Computed values

Task: estimate the HSE06-D3(BJ)//r2SCAN+rVV10 result for the reaction O-H* + HfCpCl3 → O-HfCl3* + CpH (HfCpCl3 = trichloro(cyclopentadienyl)hafnium) on amorphous HfO₂ with 6.7 OH/nm² (in-plane cell area 1.19 nm²) (remark: r2SCAN+rVV10 missed its lab check on barriers; one patch of a glass that a learned potential made).
Answer: activation energy Ea referenced to the adsorbed state 1.25 eV and ETS − E(separated reactants) -1.31 eV

Task: estimate the PBEsol ΔSCF on r2SCAN+rVV10 geometries result for an Al atom (bonded to 2 C, and to F of the surface) of intact adsorbed AlEt3 on amorphous Al₂O₃ with 7.2 F atoms/nm² (adsorbed at a surface density of 0.90 × 10¹⁴ per cm²) (remark: its lab check passed, but had no case like this; one small patch, and a learned potential made the glass; the surface is metastable, as it has a lower form; partly dissociated, with a bond stretched by over 18%; its calibration, in a metal, may not carry over; a bond of the surface opens).
Answer: Al 2p3/2 BE (vs. E_vac of the adsorbate-free surface, one-point calibration to experiment) 80.21 eV

Q: What does r2SCAN give for diffusion of the Cu vacancy along the (112)[1-10] symmetric tilt grain boundary in θ-CuAl2 (remark: not checked against measurements)?
A: The defect formation energy at the boundary minus that of the same defect in bulk CuAl₂ is -0.79 eV.

Task: estimate the optB88-vdW//rev-vdW-DF2 result for the reaction Ni(dmap)2(g) + Si2H6(g) → NiSi2(s) + CH3N(CH3)CH2C(CH3)O(g) + CH3CHCH2(g) + CH3NCH2(g) + 3 H2(g) + H2O(g) (dmap: 1-dimethylamino-2-propoxide) (remark: this method missed its lab check, putting depositions too far uphill).
Answer: reaction energy (electronic) 0.39 eV, ΔrG at 200 °C, pi = 1 bar for every gas -3.76 eV, ΔrG at 300 °C, pi = 1 bar for every gas -4.54 eV and ΔrG at 400 °C, pi = 1 bar for every gas -5.32 eV

Q: What does CCSD(T)//ωB97X-D3(BJ) give for the gas-phase dissociative ionization e⁻ + AuMe(PH3) → Au(PH3)⁺ + CH3 + 2 e⁻ (remark: not checked against measurements)?
A: The thermochemical onset at 0 K is 9.77 eV.

Q: What does rev-vdW-DF2 give for the elementary step MoCl₄* → MoCl₃* + Cl* on CH₃-covered Mo(110) with 7.1 preadsorbed CH₃ per nm² (slab cell with a surface area of 1.12 nm²) (remark: this method missed its lab check on clean surfaces' barriers)?
A: The Ea from the adsorbed reactant is 0.63 eV, the saddle-point energy with respect to the gaseous reactant is -1.68 eV and the transition-state destabilization relative to the clean surface, both energies referenced to the gas (positive = less stable) is 3.90 eV.

Task: estimate the RPBE//rev-vdW-DF2 result for the reaction SiN(C(CH3)(NCH3))(CH3)* → Me-amd* + Si* on Co/Si-terminated CoSi(100) (Me-amd: N,N'-dimethylacetamidinate) (remark: no saddle, as the path falls straight to the products; the top lies below the separated reactants or products).
Answer: maximum energy along the proposed reaction path, relative to the adsorbed reactant -0.07 eV

Task: estimate the r2SCAN on HSE06 geometries result for C on O's site next to a vacancy of O in monoclinic ZrO2 (space group P21/c) (charge -1, spin 1/2, on the O site with 4 Zr at a mean 2.21 Å and the O site with 3 Zr at a mean 2.09 Å, about C1 symmetry, nucleus: C with 4 Zr at 2.10 to 2.19 Å, part of the defect, 4.38 Å from the atom with the most spin).
Answer: net unpaired spin inside the atomic Voronoi polyhedron 0.047 electrons